Calculated properties

Compound & Space group & Case & Functional & Result \\
\hline
PtHfS$_{4}$ & P2/m & - & r2SCAN+rVV10 & mean atomic volume 20.6 Å^3/atom \\
GaInAsSb & R3m & - & PBEsol+D3(BJ) & enthalpy of formation -0.11 eV atom⁻¹ \\
WNb5 & P2/m & - & rSCAN & electronic DOS in a window of about ±0.2 eV centered on the Fermi energy 1.161 states/eV per atom \\
Ga$_{2}$InLuO$_{6}$ & R3 & at the lattice parameters of ScInGa$_{2}$O$_{6}$ & HSE03 & calculated minimum vertical band gap 4.016 eV \\